DFT results

interstitially incorporated Sn in amorphous HfO₂, averaged over the lowest-energy site in each cell by HSE06 on r²SCAN geometries (remark: not checked against measurements; a learned potential made the glass) => transition level above valence band (+4/+2) 2.34 eV, transition level above valence band (+2/0) 3.85 eV
aluminum (Fm-3m), N-N pair (interstitial N), 108-site cell, pair separation 3.20 Å, no common host neighbours, 4 Al neighbours per N by RPBE on rescaled r²SCAN geometries (remark: not checked against measurements; the interaction reaches far, so further shells and periodic images may matter) => binding energy (positive if they attract) 0.122 eV
H interstitial in amorphous In-Ga-O (In:Ga = 3:1), local coordination 2 In, mean of 17 sites by HSE (remark: a learned potential made the glass; not checked against measurements; in r2SCAN it would probably ionise first at some sites) => lowest single-hop barrier (charge -1, H moves among the metals) 0.82 eV
interstitial H in amorphous In-Sn oxide (In:Sn = 5:1), charge -1, with H bonded to Sn at 1.76 Å, In at 2.23 Å, and 2.32 Å from the nearest O by r²SCAN (remark: a learned potential made the glass; this method's wavenumbers just missed their lab check) => highest harmonic wavenumber of H 1761 cm-1, Bader charge of H -0.43 e
niobium, vacancy-mediated tin diffusion on the niobium sublattice, path: the lowest for long-range travel by GGA-PBEsol (remark: this method makes the host too soft in shear; a rival form or path lies close; an unconfirmed saddle; this method missed its lab check) => migration barrier at a hydrostatic volume change of -1.5% 0.791 eV, migration barrier at a hydrostatic volume change of +1.5% 0.774 eV, migration barrier at -2% biaxial strain in the (110) plane in the most favourable orientation 0.742 eV, migration barrier at +2% biaxial strain in the (110) plane in the most favourable orientation 0.708 eV, migration barrier at -1% strain under uniaxial stress along [100] in the most favourable orientation 0.765 eV, migration barrier at +1% strain under uniaxial stress along [100] in the most favourable orientation 0.749 eV
(111) surface of silicon with one Cl atop every top-layer Si atom, etch step (*Si)2SiCl2 + Cl(g) → (*Si)SiCl3 + *Si• (Cl• breaking the Si-Si back bond; once the site has reacted with 1 Cl2), 1.15 nm² surface cell by rev-vdW-DF2//r²SCAN+rVV10 (remark: r2SCAN+rVV10 missed its lab check on barriers; an adsorbed atom starts beneath the surface; includes the strain of a crowded layer; semilocal DFT tends to lower or remove radicals' barriers) => activation barrier (from the adsorbed state) 0.17 eV
dissociation of adsorbed CH₃NNH into adsorbed CH₃NN and H on Pt(111) by optB88-vdW//rev-vdW-DF2 (remark: not checked against measurements) => reaction energy (each species adsorbed separately) -0.26 eV
antipolar orthorhombic (Pbca) Hf0.5Zr0.5O2 with Mg on 3.12% of the cation sites and W on 3.12% of the cation sites, stress-free, one quasi-random Hf15Zr15MgWO64 cell by HSE06 on r²SCAN+rVV10 geometries (remark: not checked against measurements) => calculated band gap (counting any defect levels) 3.92 eV
Si-doped layered hexagonal ZnO with charge-compensating cation vacancies (Si on 4.17%, vacancies on 4.17% of cation sites), layers held flat, fully relaxed, single Zn₄₄Si₂O₄₈ SQS by r²SCAN+rVV10 => volume per cation site 22.10 Å³, c/a ratio 1.305
aluminum nitride, C_Al, total magnetic moment 0 μB for q = -1 and 1 μB for q = -2, metastable configuration at q = -1 by DD-r²SCAN + one-dimensional multiphonon theory with HSE06 coupling (remark: it has rearranged away from the named sites; one charge is never the lowest (negative U); one vibration describes it poorly; such values missed their lab check badly, and real capture can be far faster) => direct multiphonon capture cross-section at 300 K (electron capture at charge -1) 7.6e-24 cm²
SnO₂ (space group P42/mnm) with 1.04% of the O atoms replaced by S (5.7×10²⁰ cm⁻³), periodic neutral doping, host r2SCAN lattice, single mirror plane at the site, without spin-orbit coupling by LAK on r²SCAN geometries (remark: not checked against measurements; another form is close in energy, and other methods may prefer it) => number of free carriers per dopant in the host's bands 0.00
polar Pca2₁ orthorhombic ZrO₂, biaxial strain -1% in the (101) film plane, domain-wall-free polarization switching through the t-phase by r²SCAN (remark: not checked against measurements) => switching barrier 44.1 meV per formula unit, spontaneous polarization (half the charge switched along c) 54.2 μC/cm²
polar orthorhombic (Pca21) ZrO2 with La on 6.25% of the cation sites and Nb on 6.25% of the cation sites, (001) film at +2% biaxial strain, one quasi-random Zr28La2Nb2O64 cell, lowest unconstrained path found for polarization reversal in 32 formula units by r²SCAN+rVV10 => volume per cation site (at the transition state) 35.79 Å³, calculated band gap (at the transition state) 3.81 eV
the reaction SiHI* → SiH* + I* on Si-terminated HfSi(210) (axes b < c < a) by rev-vdW-DF2 (remark: not checked against measurements) => reaction energy (each species adsorbed separately) 0.02 eV
Li diffusion in fcc Rh (bulk) by GGA-PBEsol (remark: the same calculation in r2SCAN missed its lab check) => energy of the substitutional Li above the most stable state of Li there 0.00 eV, energy of the pair of substitutional Li and a vacancy on Rh sites above the most stable state of Li there 2.03 eV, energy of the Li interstitial or interstitialcy above the most stable state of Li there 3.23 eV
α-cristobalite SiO₂(101) with 4.9 NH₂ per nm², etch step (*O)3Si(OH) + H2O(g) → (*O)2Si(OH)2 + *OH (H2O breaking the Si-O back bond), 1.63 nm² surface cell by r²SCAN+rVV10 (remark: the surface is metastable, as it has a lower form; charges from the smooth valence density) => total Bader charge of the atoms that came from the gas (at the transition state) -0.12 e, total Bader charge of the atoms that came from the gas (with the products adsorbed) -0.13 e